Computed values

Within r²SCAN+rVV10, a lone Mo adatom at a step of Nb(110) whose edge runs along a close-packed row (remark: this method missed its lab check on metal adatoms; the adatom is metastable, as it's lower once it enters or rearranges the surface; the slab's magnetism may be an artefact) is found to have an adsorption energy at the step's foot, from the free atom (negative if bound) of -5.261 eV.